Simulation summary

r2SCAN on r2SCAN+rVV10 geometries gives a surface O atom (bonded to H, Ga and In; donating an H bond to O; 0.3 Å below the adsorbate-free surface's top heavy atom) beside reacted HCl (split into Cl (on Zn) and H (on O)) on bare amorphous InGaZnO4 (coverage 0.86 per nm²) (remark: one small patch, and a learned potential made the glass; other products may be lower) a Bader charge on O in the ground state of -1.25 e and a Bader charge on core-ionised O, counting the hole's positive charge of -0.79 e.